Calculated properties

[HSE06 hybrid DFT] Al5AsP2Sb2 (space group #160), (11-20) face, 4.1-Å-thick slab: calculated smallest direct gap = 2.484 eV
[HISS] GeO3Sn (space group #148), isolated sheet, thickness 1 layer: calculated band gap = 5.12 eV
[PET-OMat-S (machine-learned potential)] Ag3Al5 (space group P1), neutral Al vacancy (site 3 of 5), 32-atom cell, Ag-rich: defect formation energy = 0.50 eV
[r²SCAN+D3(BJ)-ATM+SOC] zirconium titanium nitride Zr2TiN (space group #194), (11-20) face, 6.3-Å-thick slab: density of states within about 0.2 eV of the Fermi level = 1.107 states/eV per atom
[HISS] MnSe4SiTl2 (space group #121), (100) face, 11.9-Å-thick slab (remark: not the ground state): ionization energy = 6.37 eV
[DFT-LDA] Ba2GeSe4 (space group P21/m), Sn substituting for Ge, 1 in 4 (remark: doubtful: it includes the strain energy of another functional's geometry): substitution energy = 0.12 eV
[r²SCAN+D3(BJ)-ATM+SOC] K3HfTa2O9 (space group P-3m1), Sb substituting for Ta, 1 in 6: density of states within about 0.4 eV of the Fermi level = 0.402 states/eV per atom
[GAM] β-Co, Sc_Co, 1 of 27 replaced: density of states within about 0.4 eV of the Fermi level = 1.118 states/eV per atom, spin polarisation near the Fermi level = -76.15 %, largest spin moment on one atom = 1.890 μB